Calculated properties

At the r2SCAN level, LaP5O14 (P1, no. 1) shows an average partial charge on lanthanum by Bader partitioning of 2.43 e, an average partial charge on phosphorus by Bader partitioning of 3.88 e and an average partial charge on oxygen by Bader partitioning of -1.56 e.

At the r2SCAN level, SrAg3Ti4O12 (Im-3, no. 204) shows an E above hull of 26 meV atom⁻¹, a crystal binding energy relative to isolated atoms of 5.54 eV per atom and a crystallographic density Dx of 5.98 g/cm3.

At the r2SCAN+rVV10 level, Ba2CeUSe6 (P21/c, no. 14) shows a nearest-neighbour U–Se distance of 2.73 Å, a nearest-neighbour Ce–Se distance of 2.90 Å and a nearest-neighbour Ba–Se distance of 3.26 Å.

According to r2SCAN, SrAgAs (P63/mmc) has a strontium electric field gradient (Vzz) of -0.116 ×10²¹ V/m², a quadrupole asymmetry parameter for strontium of 0.00, a magnitude of CQ(Sr) of 0.858 MHz, a highest pure quadrupole resonance frequency of strontium of 0.143 MHz, a silver electric field gradient (Vzz) of 19.2 ×10²¹ V/m² and a quadrupole asymmetry parameter for silver of 0.00.

At the r2SCAN level, Hf2FeRh (P4/mmm) shows a Fe-site μ_spin magnitude (incl. SOC) of 1.62 μ_B.

According to r2SCAN, CePtIn4 (Cmcm, no. 63) has a number of electrons in occupied 5d states per Ce atom of 2.1, an occupied Ce 5d band centre relative to EF of -2.39 eV, a number of electrons in occupied 4f states per Ce atom of 1.2, an occupied Ce 4f band centre relative to EF of -0.51 eV, a number of electrons in occupied 5d states per Pt atom of 9.0 and an occupied Pt 5d band centre relative to EF of -3.66 eV.

At the r2SCAN level, Y2Cu3AuGa4 (P-4m2) shows an ωp of 5.85 eV, a root mean square (RMS) electron velocity on the Fermi surface of 7.21 ×10⁵ m/s, an interconnect figure of merit ρλ of 10.8 ×10⁻¹⁶ Ω m², a minimum plasma frequency of 5.43 eV, a Drude plasma energy (maximum over directions) of 6.05 eV and a ρ × λ (best axis) of 9.89 ×10⁻¹⁶ Ω m².

According to r2SCAN, Y2TaRh4Ge3 (P-4m2) has an interband imaginary permittivity ε″ at 0.5 eV of 62, an interband imaginary permittivity ε″ at 0.75 eV of 27, an interband imaginary permittivity ε″ at 1 eV of 33, an interband imaginary permittivity ε″ at 1.25 eV of 24, an interband imaginary permittivity ε″ at 1.5 eV of 21 and an interband imaginary permittivity ε″ at 2 eV of 16.

According to r2SCAN+rVV10, C12H20Ca2CuN6O22 (P-1, no. 2) has a magnetic moment on the copper atom of 0.68 μ_B.

At the r2SCAN level, TiVAl6 (P4/mmm, no. 123) shows a number of electrons in occupied 3d states per Ti atom of 3.2, an occupied Ti 3d band centre relative to EF of -1.50 eV, a number of electrons in occupied 3d states per V atom of 4.2, an occupied V 3d band centre relative to EF of -1.45 eV, a number of electrons in occupied 3p states per Al atom of 2.2 and an occupied Al 3p band centre relative to EF of -3.79 eV.

According to r2SCAN+U+rVV10, V3SeI7 (P1, no. 1) has a magnetic moment per atom of 0.55 μ_B/atom.

According to r2SCAN, Ag4SbS5 (I4/m, no. 87) has a ħω_p (intraband, unscreened) of 3.43 eV, a lowest principal unscreened plasma frequency of 2.43 eV, an energy of the lowest plasmon mode of 17.41 eV, a solar absorptivity of the opaque material of 52 %, a visible light transmission (VLT) through a 10 nm film of 59 % and an energy width ΔE of the hyperbolic window of 0.00 eV.